| formula | symmetry | method | result |
|---|---|---|---|
| Zr₃Pt₄Sb₄ | I4̄2m, no. 121 | HSE | calculated min. direct gap 1.90 eV; calculated band-gap energy (incl. SOC) 1.30 eV; calculated min. direct gap (incl. SOC) 1.75 eV |
| K₃ClF₂ | Immm, no. 71 | HSE | calculated min. direct gap 6.69 eV; calculated band-gap energy (incl. SOC) 6.68 eV |
| β-copper pyrovanadate | - | HSE | calculated min. direct gap 3.71 eV |
| Cs₂K₃TlBr₆ | C2/m, no. 12 | HSE | calculated min. direct gap 4.84 eV; calculated band-gap energy (incl. SOC) 4.48 eV; calculated min. direct gap (incl. SOC) 4.48 eV |